B3 AlP, +1.5% [001] uniaxial strain by DFT (PBEsol) -> static k value 10.6 [measured: unstrained AlP (zincblende, F-43m): static permittivity 9.8]
InAl2PAs2 (space group Imm2) by DFT (PBE) (remark: doubtful) -> static k value 12.8
CdSbS2Br (space group C2/m) by DFT (PBEsol) -> static k value 41.9
Ga2AlP3 (space group I-4m2), P = 8 GPa by DFT (PBE) -> static k value 11.2
PbFCl (space group F-43m) by DFT-LDA (remark: doubtful) -> static k value 68.4
wurtzite AlN, +0.75% (0001) biaxial strain by DFT (PBEsol) -> static k value 8.9 [measured: unstrained AlN (hexagonal, P63mc): static permittivity 8.5]
YAlN2 (space group P3m1) by DFT (PBEsol) -> static k value 12.4
ordered Mg0.5Zn0.5WO4 (space group P2), +3% (001) biaxial strain by DFT (PBE) -> static k value 19.1
ordered In0.25Al0.75P0.5As0.5 (space group Pm), +0.8% (001) biaxial strain by DFT (PBE) (remark: doubtful) -> static k value 12.3
AlAsO4 (space group P3221) by DFT (PBEsol) -> static k value 5.3
t-HfO2 by DFT (PBEsol) -> static k value 61.4 [measured: HfO2 (phase not stated): static permittivity 25 (298 K)]
ordered HfS1.75Se0.25 (space group P3m1) by PBE+D3(BJ) (remark: doubtful) -> static k value 31.6
ordered Ga0.5Al0.5As (space group P-4m2), -4.5% (001) biaxial strain, out-of-plane dimension fixed by DFT (PBEsol) (remark: doubtful) -> static k value 12.3
LaLuO3 (space group P3m1), +0.8% uniaxial strain along [0001] by DFT (PBE) -> static k value 23.9 [measured: unstrained LaLuO3 (perovskite, Pnma): static permittivity 22 (single crystal)]
ordered Na0.5K0.5Cl (space group R-3m) by DFT (PBE) -> static k value 6.3
BC2N (space group P2221), P = 2 GPa by DFT (PBE) -> static k value 6.7
ScInN2 (space group Pmn21), +0.8% uniaxial strain along [001] by r2SCAN+D3(BJ) -> static k value 11.6
rocksalt NaH by DFT (PBE) -> static k value 10.3
YBi2O4Cl (space group P4/mmm), +2.25% uniaxial strain along [001], other dimensions held by DFT (PBE) -> static k value 34.1
petedunnite (CaZnSi2O6) by DFT (PBEsol) -> static k value 9.9
ZrGeO4 (space group Cmmm) by DFT (PBE) (remark: doubtful) -> static k value 26.8
ordered InSe0.5S0.5 (space group Pm), -3% [100] uniaxial strain by PBE+D3(BJ) (remark: doubtful) -> static k value 10.4
K2Au2GeSe4 (space group Fddd) by r2SCAN meta-GGA -> static k value 10.2
ordered Mg0.75Zn0.25O (space group Imm2), +2% [100] uniaxial strain by DFT (PBE) -> static k value 9.4
ordered Mg0.5Zn0.5Te (space group P-4m2) by DFT (PBEsol) -> static k value 9.7
Mg2CdCl6 (space group C2/m) by PBE+D3(BJ) -> static k value 6.0
RbBe2BO3F2 (space group R32), on the lattice of CsBe2BO3F2 by DFT (PBE) -> static k value 6.4
B1 NaBr by AM05 -> static k value 7.1 [measured: static permittivity 6.4 (NaCl type, infrared reflectivity oscillator fit)]
Al3InP4 (space group P-43m), on the lattice of Al3InAs4 by DFT (PBE) -> static k value 12.7
ordered Sn0.25Si0.75O2 (space group P2/m), -1.5% [001] uniaxial strain by DFT (PBEsol) -> static k value 11.5
cubic Na2S, -0.5% (001) biaxial strain by DFT (PBE) -> static k value 6.9 [measured: unstrained Na2S (Fm-3m): static permittivity 5]
LiH (space group Fm-3m), +1.6% [111] uniaxial strain by PBEsol+D3(BJ) -> static k value 13.1 [measured: unstrained LiH (Fm-3m): static permittivity 13.2 (298 K, lithium-6 isotope)]